Calculated properties

At the r2SCAN molecular dynamics level, a recoiling Sb atom in GaSb in F-43m (bonded to 4 Ga, 144-atom cell at 0 K, kicked about 3° off [100], 52° from pointing at a bonded neighbour, on a line that passes 2.0 Å from the Ga atom 4.7 Å ahead, one trajectory after a recoil of 13.1 eV) shows a potential energy increase ΔU with respect to the ideal lattice after 76.92 fs of 7.18 eV, a potential energy increase ΔU with respect to the ideal lattice after 119.6 fs of 9.43 eV, a potential energy increase ΔU with respect to the ideal lattice after 172.1 fs of 9.94 eV, a potential energy increase ΔU with respect to the ideal lattice after 254.6 fs of 10.88 eV, a potential energy increase ΔU with respect to the ideal lattice after 382.1 fs of 9.85 eV and a potential energy increase ΔU with respect to the ideal lattice after 574.06 fs of 5.41 eV.
According to RPBE at r2SCAN's lattice, Si on Al's site next to a vacancy of Al in zinc-blende AlAs in F-43m (charge -2, Cs symmetry, atom: the defect's Si, with 4 As as neighbours) has an Einstein frequency along the stiffest axis (all other atoms fixed, 64-site supercell, single k-point) of 349 cm^-1.
According to r2SCAN ΔSCF on r2SCAN+rVV10 geometries, a surface O atom (bonded to Ga, and to Mo of the adsorbate; 0.6 Å below the adsorbate-free surface's top heavy atom) beside the adsorbed product of the step O-MoF5* + H2O → O-MoF4(OH)* + HF (earlier: MoF6 binds at O-H and loses F as HF) on a-InGaZnO4 with OH coverage of 6.9 nm⁻² (adsorbate coverage of 0.86 per nm²) (remark: its lab check passed, but had no case like this; one small patch, and a learned potential made the glass; the surface is metastable, as it has a lower form; the product may have lower forms) has an initial-state contribution to the O 1s core-level shift relative to the substrate peak of 1.92 eV.
According to r2SCAN with HSE06 band edges, interstitial Pt in InAl3As4 in P-43m (an ordered alloy) (remark: a lower state may be missing; such peaks were too low in GaN) has a photoluminescence peak energy for radiative recombination of a conduction-band electron with the defect in charge state +1 of 1.32 eV.
At the DFT-r2SCAN level, Zr dissolved in niobium disilicide in #180 (Δμ_i ≤ 0 and vacancy E_f ≥ 0 as the only bounds on the rich limits, no limits from other compounds) (remark: this method missed its lab check; this route is in doubt) shows an equilibrium activation energy Q for diffusion via Nb vacancies in the Nb-rich limit, measured from its lowest-energy site of 8.71 eV and an equilibrium E_a for Nb-vacancy-assisted diffusion from the ground-state site, Si-rich of 7.10 eV.
At the DFT-HSE06 level, a substitutional fluorine impurity at the oxygen site paired with a substitutional fluorine impurity at the oxygen site in α-aluminium oxide in #167 (charge +1, spin 1/2, about C2 symmetry, nucleus: O with 4 Al at 1.85 to 2.00 Å, 3.64 Å from the atom with the most spin) (remark: this charge is never the stable one) shows a ¹⁷O principal hyperfine coupling constant (smallest in magnitude) of -11.9 MHz, a ¹⁷O HFC principal value A_ii (second largest in magnitude) of -12.0 MHz, a ¹⁷O A-tensor eigenvalue of largest magnitude of -15.7 MHz and a core correction A_1c to the ¹⁷O Fermi-contact hyperfine coupling of 0.55 MHz.
At the CCSD(T)//ωB97X-D3(BJ) level, gas-phase silyl group transfer between RhCl3 and Si2Cl6 producing Rh(SiCl3)Cl2 and SiCl4 (remark: not checked against measurements; a ground state's spin is unsure) shows a H(products) − H(reactants) at 298 K of -179.3 kJ/mol.
At the ωB97M-V/C-PCM//B3LYP-D4 level, the Si(OH)2-O Si-O bond of the ring Si(OH)2O(SiH2O)4 (a SiO2 cluster model) hydrolysed in water with NH3 assistance (3 additional explicit H₂O, etchant at 1 mol L⁻¹, associative reaction path) (remark: this method missed its lab check) shows a Gibbs free energy of the reactant complex relative to the separated reactants at 25 °C of 13.0 kJ/mol, a ΔG_TS1 referenced to the separate reactants (Si–O bond making and H transfer, T = 25 °C) of 56.7 kJ/mol, a free energy of the adduct intermediate relative to the isolated reactants at 25 °C of 42.2 kJ/mol, a free energy of the second transition state (Si–O bond breaking) relative to the isolated reactants at 25 °C of 60.1 kJ/mol and a ΔG of the product complex vs. separated reactants (25 °C) of 23.7 kJ/mol.
At the DFT-HSE06 level, a substitutional sulfur impurity at the nitrogen site paired with a substitutional germanium impurity at the aluminum site in w-aluminium nitride (charge -1, spin 1/2, about Cs symmetry, nucleus: Ge with 2 N at 2.00 Å, 1 S at 2.52 Å and 2 Al at 2.58 Å, part of the defect and with the most spin) (remark: the isotropic part lacks core polarization) shows a ⁷³Ge principal hyperfine coupling constant of smallest magnitude of -47.4 MHz, a ⁷³Ge hyperfine principal value A_2 (ordered by magnitude) of -50.2 MHz and a ⁷³Ge A-tensor eigenvalue of largest magnitude of -134 MHz.
At the rev-vdW-DF2//r2SCAN+rVV10 level, the ligand transfer F* + AlCl3 → Cl* + AlFCl2, which hands Cl to a top Al atom (originally bonded to 4 F and 2 O) on a-AlOF (1.39 nm^2 surface supercell) (remark: r2SCAN+rVV10 missed its lab check on barriers; a higher saddle may lie on the way; one site of one small amorphous model; the saddle covers only part of the step; the saddle may be that of another motion; the starting site has a lower form) shows a barrier height measured from the adsorbed state of 1.09 eV, an apparent activation barrier relative to the separated reactants of -0.36 eV and a reverse activation energy from the adsorbed products of 1.07 eV.
According to rev-vdW-DF2, additional O adatom on Al/Rh-terminated RhAl(110) already covered with 8.9 O per nm² (cell cross-section 1.01 nm^2) (remark: this method missed its lab check on clean surfaces; the surface itself rearranges; the layer rearranges into a higher form than its reference, and a lower one may exist; may include a further rebuilding of the surface) has a formation energy with H2O(g) and H2(g) as reference states of -0.19 eV and an adsorption energy penalty vs. the clean surface (positive = weaker binding) of 0.37 eV.
According to r2SCAN+rVV10//rev-vdW-DF2, the elementary step Rh(acac)3* → Rh(acac)2* + acac* on Rh(111) with 0.6 acac nm⁻² preadsorbed (1.57 nm² cell, acac: acetylacetonate) (remark: the same calculation in rev-vdW-DF2 missed its lab check on clean surfaces' barriers; an earlier saddle may be higher; the slab's lower magnetic state isn't used; the clean surface's value is doubtful) has a ΔE_TS relative to the clean surface (gas-phase reference for both) of 0.69 eV.
At the HSE06-D3(BJ)//r2SCAN+rVV10 level, the reaction Y(CH3COO)3* + 3 H* (on O) → Y vacancy holding 3 H + Y(CH3COO)3(g) at a top Y atom (originally bonded to 5 O) on bare bixbyite Y2O3(111) (1.94 nm² cell) (remark: not checked against measurements; a state may be metastable) shows an energy required for desorption of the etch product of 6.61 eV.
According to RPBE//rev-vdW-DF2, Ru(CH3NC(CH3)NCH2)(Me-amd)(CO)2 adsorbed on Ru(0001) precovered with 12.6 Si per nm² (1.59 nm² cell, Me-amd: N,N'-dimethylacetamidinate) (remark: the same calculation in rev-vdW-DF2 missed its lab check on clean surfaces; the surface itself rearranges; the layer rearranges into a higher form than its reference, and a lower one may exist; an adsorbed state may be short-lived; the layer has a lower arrangement that the search missed; the search may have missed a lower arrangement of the layer; the clean surface was searched harder than the layer; it binds differently on the clean surface) has an adsorption energy penalty vs. the clean surface (positive = weaker binding) of 1.12 eV.
At the optB86b-vdW on r2SCAN geometries level, a substitutional beryllium impurity at the aluminum site in scandium trialuminide in #221 (Δμ_i ≤ 0 and vacancy E_f ≥ 0 as the only bounds on the rich limits, no limits from other compounds) (remark: not checked against measurements) shows a dissolution energy of Be from bulk Be (Al-rich) of 0.69 eV and a dissolution energy of Be from bulk Be (Sc-rich) of 0.05 eV.
According to DFT-r2SCAN, Mg substituting for Al at the Σ3 (111)[1-10] symmetric tilt grain boundary in CsCl-type RuAl (one solute atom per 0.62 nm²) (remark: not checked against measurements; the fracture surfaces are metastable) has an effect of solute on work of separation, per solute atom, Rice-Wang (positive = cohesion-enhancing, negative = embrittling), ground-state solute site on either fracture surface of -0.43 eV, a change in work of separation per unit area (solute at its most stable site on either fracture surface) of -0.11 J/m^2 and a fracture-surface segregation energy, lowest over the sites of both surfaces, relative to substitutional solute in bulk RuAl (negative = attractive) of -1.49 eV.